Calculated properties

crystal	case	theory	remark	result
Ga2O3 in the amorphous state	O atom (bonded to 3 Ga; 3.29 Å from the defect) at interstitial H (charge -1; as H on metal; nearest metals Ga at 1.6 Å, Ga at 1.9 Å, Ga at 2.9 Å, Ga at 3.0 Å and Ga at 3.4 Å)	LAK on r²SCAN geometries	such values missed their lab check; a learned potential made the glass; usually not the lowest form at this charge; includes a lasting rearrangement of the glass	quadrupole coupling C_Q of ¹⁷O 5.22 MHz
amorphous InGaZnO_x (In/Ga/Zn molar ratio 1/3/6)	O atom (bonded to 1 In and 2 Ga; 2.63 Å from the defect) at interstitial H (charge -1; as a hydroxyl; nearest metals Zn at 2.3 Å, Zn at 2.5 Å, Ga at 2.6 Å, Ga at 2.6 Å and Zn at 2.7 Å)	r2SCAN meta-GGA	such values missed their lab check; a learned potential made the glass; it may ionize in a larger cell; metals trap two of the electrons, and in HSE06 such forms are almost never as stable as charge +1	quadrupole coupling C_Q of ¹⁷O 5.10 MHz; field-gradient asymmetry η 0.36
non-crystalline Ga-Zn oxide of metal composition Ga:Zn = 5:1	O atom (bonded to 3 Ga and 1 Zn at 1.86 to 2.20 Å), pristine, quenched model 3	r2SCAN meta-GGA	such values missed their lab check; a learned potential made the glass	quadrupole coupling C_Q of ¹⁷O 3.36 MHz; field-gradient asymmetry η 0.15
amorphous In-Ga-Zn oxide (In:Ga:Zn = 1:3:2)	O atom (bonded to 2 Ga and 1 Zn; 2.68 Å from the defect) at an O vacancy holding two H (charge +2; as one H on metal and a hydroxyl; the missing O was bonded to 2 Ga and 2 Zn; nearest metals Zn at 1.5 Å, Ga at 1.9 Å, Zn at 2.2 Å, Ga at 2.3 Å and Ga at 3.3 Å)	HSE06 on r²SCAN geometries	such values missed their lab check; a learned potential made the glass	quadrupole coupling C_Q of ¹⁷O 3.14 MHz
non-crystalline In-Ga oxide of metal composition In:Ga = 2:1	O atom (bonded to 3 In; 3.80 Å from the defect) at an O vacancy holding two H (charge 0; as two H on metals; the missing O was bonded to 2 In and 1 Ga; nearest metals Ga at 1.9 Å, In at 2.0 Å, In at 2.1 Å, In at 3.4 Å and In at 3.8 Å)	LAK on r²SCAN geometries	such values missed their lab check; a learned potential made the glass; the structure isn't a minimum in HSE06; includes a lasting rearrangement of the glass	quadrupole coupling C_Q of ¹⁷O 5.07 MHz
non-crystalline In-Ga oxide of metal composition In:Ga = 1:5	O atom (bonded to 1 In and 2 Ga at 1.81 to 2.38 Å), pristine, quenched model 3	r2SCAN meta-GGA	such values missed their lab check; a learned potential made the glass	quadrupole coupling C_Q of ¹⁷O 5.25 MHz; field-gradient asymmetry η 0.72
amorphous Ga-Zn oxide (Ga:Zn = 2:1)	O atom (bonded to 2 Ga and 1 Zn at 1.82 to 1.92 Å), defect-free, quenched sample 7	r2SCAN meta-GGA	such values missed their lab check; a learned potential made the glass	quadrupole coupling C_Q of ¹⁷O 5.01 MHz; field-gradient asymmetry η 0.36
non-crystalline In-Ga oxide of metal composition In:Ga = 1:2	O atom (bonded to 1 In and 2 Ga; 3.87 Å from the defect) at an O vacancy holding one H (charge +1; as H on metal; the missing O was bonded to 3 Ga; nearest metals Ga at 1.7 Å, Ga at 1.9 Å, Ga at 2.2 Å, In at 3.2 Å and Ga at 3.7 Å)	r2SCAN meta-GGA	such values missed their lab check; a learned potential made the glass; includes a lasting rearrangement of the glass	quadrupole coupling C_Q of ¹⁷O 5.30 MHz; field-gradient asymmetry η 0.12
amorphous InGaZnO_x (In/Ga/Zn molar ratio 2/1/3)	O atom (bonded to 3 In; 3.85 Å from the defect) at interstitial H (charge +1; as a hydroxyl; nearest metals In at 2.6 Å, Ga at 2.6 Å, In at 2.7 Å, In at 3.1 Å and In at 3.2 Å)	HSE06 on r²SCAN geometries	such values missed their lab check; a learned potential made the glass; includes a lasting rearrangement of the glass	quadrupole coupling C_Q of ¹⁷O 5.89 MHz
non-crystalline In-Zn oxide of metal composition In:Zn = 1:2	O atom (bonded to 4 Zn at 1.93 to 2.03 Å), pristine, quenched model 7	HSE06 on r²SCAN geometries	such values missed their lab check; a learned potential made the glass	quadrupole coupling C_Q of ¹⁷O -2.78 MHz
amorphous InGaZnO_x (In/Ga/Zn molar ratio 1/1/2)	O atom (bonded to 1 Ga and 2 Zn; 3.14 Å from the defect) (the lower in coupling of 2 such) at an O vacancy (charge 0; the missing O was bonded to 1 Ga and 3 Zn; nearest metals Ga at 1.4 Å, Zn at 1.7 Å, Zn at 1.7 Å, Zn at 2.3 Å and Zn at 3.3 Å)	LAK on r²SCAN geometries	such values missed their lab check; a learned potential made the glass	quadrupole coupling C_Q of ¹⁷O 4.20 MHz
non-crystalline In-Ga oxide of metal composition In:Ga = 1:1	O atom (bonded to 1 In and 2 Ga; 3.39 Å from the defect) at an O vacancy holding one H (charge -1; as H on metal; the missing O was bonded to 4 In; nearest metals In at 2.0 Å, In at 2.1 Å, In at 2.3 Å, In at 2.4 Å and In at 3.8 Å)	HSE06 on r²SCAN geometries	such values missed their lab check; a learned potential made the glass; it may ionize in a larger cell; metals trap two of the electrons, and in HSE06 such forms are almost never as stable as charge +1	quadrupole coupling C_Q of ¹⁷O 5.53 MHz
amorphous InGaZnO_x (In/Ga/Zn molar ratio 10/1/1)	O atom (bonded to 1 In and 3 Zn; 3.29 Å from the defect) at an O vacancy holding one H (charge -1; as H on metal; the missing O was bonded to 3 In and 1 Zn; nearest metals In at 2.1 Å, In at 2.1 Å, Zn at 2.2 Å, In at 2.6 Å and Zn at 3.7 Å)	HSE06 on r²SCAN geometries	such values missed their lab check; a learned potential made the glass; it may ionize in a larger cell; metals trap two of the electrons, and in HSE06 such forms are almost never as stable as charge +1; the sign means little, as η is near 1	quadrupole coupling C_Q of ¹⁷O -1.87 MHz
non-crystalline In-Zn oxide of metal composition In:Zn = 1:3	O atom (bonded to 1 In and 3 Zn; 3.62 Å from the defect) at an O vacancy (charge +2; the missing O was bonded to 3 In and 1 Zn; nearest metals In at 2.0 Å, Zn at 2.3 Å, In at 2.4 Å, In at 2.7 Å and In at 3.5 Å)	LAK on r²SCAN geometries	such values missed their lab check; a learned potential made the glass; includes a lasting rearrangement of the glass	quadrupole coupling C_Q of ¹⁷O 4.07 MHz
amorphous InGaZnO_x (In/Ga/Zn molar ratio 3/2/1)	O atom (bonded to 1 In, 1 Ga and 1 Zn at 1.95 to 2.15 Å), pristine, quenched model 4	HSE06 on r²SCAN geometries	such values missed their lab check; a learned potential made the glass	quadrupole coupling C_Q of ¹⁷O 3.63 MHz
amorphous In-Zn oxide (In:Zn = 1:5)	O atom (of a hydroxyl; neighbours Zn at 1.99 Å (which has 4 O), Zn at 2.04 Å (4 O), Zn at 2.16 Å (5 O); H at 1.024 Å; 1.02 Å from the defect) at interstitial H (charge +1; as a hydroxyl; nearest metals Zn at 2.2 Å, Zn at 2.4 Å, Zn at 2.5 Å, Zn at 2.6 Å and Zn at 3.0 Å)	HSE06 on r²SCAN geometries	such values missed their lab check; a learned potential made the glass; includes a lasting rearrangement of the glass; the sign means little, as η is near 1	quadrupole coupling C_Q of ¹⁷O 2.86 MHz; field-gradient asymmetry η 0.90